{"formula": "monoclinic BiCd2P3Si2", "sg": "C2", "xc": "r²SCAN", "volumetric mass density [g/cm^3]": 5.088, "mean nearest-neighbor separation [Å]": 2.384, "cell parameter a [Å]": 12.23, "cell parameter along the b axis [Å]": 5.834, "unit-cell parameter c [Å]": 6.005, "conventional-cell β [deg]": 117.4}